{"compound": "wurtzite CdSe", "space_group": "P63mc", "system": "interstitial Pt", "method": "r2SCAN+rVV10 with HSE06 band edges", "remark": "a lower state may be missing; spin-orbit coupling matters here, and is left out; less sure for a partly filled d or f shell", "ε(+/0) − E_v [eV]": 0.54, "E_c − ε(+/0) [eV]": 1.04}
{"compound": "dissociation step *SiFN(CH3)2 → *N(CH3)2 + *SiF on the (110) facet of CoSi2 terminated by both Co and Si", "method": "harmonic transition-state theory on optB88-vdW//rev-vdW-DF2", "remark": "the same calculation in rev-vdW-DF2 missed its lab check on barriers; the surface itself rearranges", "log10 of the forward rate constant in s⁻¹ at 200 °C": 7.9, "log10 of the forward rate constant in s⁻¹ at 300 °C": 9.0, "log10 of the forward rate constant in s⁻¹ at 400 °C": 9.7}
{"compound": "GaN(10-10) whose top Ga and N atoms carry one OH and one H respectively, after adsorbing 2.0 HF per nm²", "system": "0.99 nm² cell", "method": "r2SCAN+rVV10", "remark": "a rebuilt layer, which a real surface needn't reach", "pre-modification mean Bader charge, lifted surface N bonded to 1 added H [e]": -1.51, "mean Bader charge of lifted surface N bonded to 1 H from the added atoms, after modification [e]": -1.22}
{"compound": "beta-trisilicon tetranitride", "system": "defect pair of Mg on the Si site and Ti on the Si site (Mg_{Si}–Ti_{Si}), net spin 1 μB at charge +1 and 0 μB at charge 0", "method": "HSE", "remark": "from an extrapolated curve; such barriers missed their lab check, and real ones can be far lower", "classical activation energy for hole capture at charge 0, from the CC diagram [eV]": 0.09, "hole capture barrier from Marcus theory (initial charge state 0) [eV]": 0.11}
{"compound": "amorphous indium gallium oxide with an atomic In:Ga ratio of 2:1", "system": "O atom (bonded to 2 In and 2 Ga; 3.88 Å from the defect) at an O vacancy (charge 0; the missing O was bonded to 3 In; nearest metals In at 1.6 Å, In at 1.9 Å, In at 2.3 Å, In at 3.3 Å and In at 3.5 Å)", "method": "LAK on r2SCAN geometries", "remark": "such values missed their lab check; a learned potential made the glass", "¹⁷O quadrupolar coupling constant C_Q [MHz]": -1.19}
{"compound": "amorphous indium zinc oxide with an atomic In:Zn ratio of 1:5", "system": "O atom (bonded to 2 In and 3 Zn; 3.53 Å from the defect) at interstitial H (charge +1; as a hydroxyl; nearest metals Zn at 2.3 Å, Zn at 2.4 Å, Zn at 2.5 Å, Zn at 2.6 Å and Zn at 3.1 Å)", "method": "LAK on r2SCAN geometries", "remark": "such values missed their lab check; a learned potential made the glass; the sign means little, as η is near 1", "¹⁷O quadrupolar coupling constant C_Q [MHz]": 1.09}
{"compound": "In-Ga-Zn oxide (amorphous, 3:2:1 metal atomic ratio)", "system": "O atom (bonded to 1 In, 1 Ga and 1 Zn; 3.43 Å from the defect) at interstitial H (charge -1; as H on metal; nearest metals Ga at 1.5 Å, In at 2.3 Å, Ga at 3.4 Å, Ga at 3.7 Å and Zn at 3.8 Å)", "method": "r²SCAN", "remark": "not checked against measurements; a learned potential made the glass; usually not the lowest form at this charge; includes a lasting rearrangement of the glass; without the cell's charged background, about 0.2 eV higher per unit of positive charge; with the core hole its sign may differ", "O 1s XPS binding energy shift (initial-state approximation) referenced to the mean of all O sites in the defect-free film [eV]": -0.06, "initial-state O 1s core-level shift (CLS) from the same atom's binding energy in the pristine structure [eV]": 0.14}
{"compound": "(110) face of In0.5Ga0.5As with no preadsorbed species", "system": "etch step HF(g) → F (on 1 Ga) + H (on 1 As) (HF splitting its H-F bond, starting over Ga and As), 1.46 nm² cell", "method": "transition-state theory on rev-vdW-DF2//r2SCAN+rVV10", "remark": "not checked against measurements; the alloy is an ordered stand-in", "log10(r/s⁻¹) for barrier crossing per vacant site from the gas at 1 Torr and 600 °C": 4.6, "log10 of the forward rate constant (s⁻¹) at 25 °C, starting from the adsorbed reactant": 10.2, "log10 of the forward rate constant (s⁻¹) at 250 °C, starting from the adsorbed reactant": 11.1, "log10 of the forward rate constant (s⁻¹) at 600 °C, starting from the adsorbed reactant": 11.6}
{"compound": "diffusion of the pair of substitutional P and a vacancy on Rh sites along the Σ5 (310)[001] symmetric tilt grain boundary in CsCl-type RhAl", "method": "GGA-PBEsol", "remark": "not checked against measurements; a path might leave an antisite behind", "barrier height for diffusive migration along [1-30] [eV]": 4.17, "minimum migration barrier over directions, relative to the bulk value [eV]": -1.55, "migration barrier in the easiest direction minus the bulk's, plus the segregation energy [eV]": -4.15}
{"compound": "dissociation of adsorbed N2H4 into adsorbed NH2NH and H on NH-precovered Mo(321) (12.6 NH per nm²)", "system": "1.11 nm² cell", "method": "RPBE//rev-vdW-DF2", "forward barrier E_a,fwd, referenced to the adsorbed reactant [eV]": 0.64, "reverse E_a relative to isolated adsorbed products [eV]": 1.79, "transition-state energy relative to that on the clean surface, both referenced to the gas phase [eV]": 0.71}
{"compound": "gaseous ZrCl(OH)2", "system": "name: chlorodihydroxozirconium", "method": "binary-encounter-Bethe (BEB) theory on G0W0 levels//ωB97X-D3(BJ)", "remark": "not checked against measurements", "Maxwell-averaged electron ionisation rate coefficient ⟨σv⟩ at T_e = 2 eV [m³/s]": 6.8e-16, "Maxwell-averaged electron ionisation rate coefficient ⟨σv⟩ at T_e = 3 eV [m³/s]": 4e-15, "Maxwell-averaged electron ionisation rate coefficient ⟨σv⟩ at T_e = 5 eV [m³/s]": 2.1e-14, "Maxwell-averaged electron ionisation rate coefficient ⟨σv⟩ at T_e = 10 eV [m³/s]": 9.5e-14}
{"compound": "C-substituted perovskite SrHfO3 (1 C on Hf sites per 8 formula units)", "system": "stress-free, space group P1, pseudocubic axes a ≤ b ≤ c, single domain at 0 K and fixed strain", "method": "GGA-PBEsol", "remark": "the same calculation in r2SCAN+rVV10 missed its lab check", "Tr(ε_static)/3": 25.2, "a-axis static dielectric constant": 25.4, "static dielectric constant along b": 23.7, "zero-frequency relative permittivity for E ∥ c": 26.4}